Calculations on Hg7In32WSe24 [P1] with r²SCAN+rVV10 (remark: the magnetic order is undecided) yield a net moment of 0.0 μB per atom.